At the HSE06 on r²SCAN geometries level, an In atom (bonded to 5 O; 2.59 Å from the defect) at interstitial H (charge +1; as a hydroxyl; nearest metals Zn at 2.5 Å, Ga at 2.5 Å, In at 2.6 Å, In at 3.4 Å and In at 3.4 Å) in amorphous InGaZnO$_4$ (a-InGaZnO$_4$) (remark: such values missed their lab check, which had only other elements; a learned potential made the glass) shows a quadrupole coupling C_Q of ¹¹⁵In of 254 MHz.